Simulation summary

With HSE06@PBE, we obtain for GaAlSb2 [P-4m2] a calculated minimum vertical band gap of 1.165 eV.